Calculated properties

compound & symmetry & system & method & orientationally averaged effective hole mass (harmonic average) [m₀] \\
\hline
K2Au4CdS4 & Ibam & +1% biaxial strain in the (010) plane & PBE & 1.589 \\